## dried amorphous SiO2, with strained, exposed Si and 1.4 free OH per nm², C atom (bonded to 2 H, O and C; one of 3 alike) of intact adsorbed (3-aminopropyl)triethoxysilane, coverage 0.69 per nm²
HSE06 ΔSCF on r²SCAN+rVV10 geometries results
remark: not checked against measurements; one small patch, and a learned potential made the glass; the surface is metastable, as it has a lower form
core-level C 1s binding-energy shift (relative to C bonded to 2 H, O and C in gaseous APTES): 0.77 eV

## hydroxyl-covered monoclinic HfO2(-111) with OH densities of 2.3 nm⁻² (terminal) and 2.3 nm⁻² (bridging), C atom (bonded to 3 H and N; one of 3 alike) of intact adsorbed Hf(NEtMe)4, surface coverage 0.76 nm⁻²
PBEsol ΔSCF on r²SCAN+rVV10 geometries results
remark: not checked against measurements
core-level shift of C 1s, referenced to C bonded to 3 H and N in isolated Hf(NEtMe)4, mean of 4 such atoms: -0.54 eV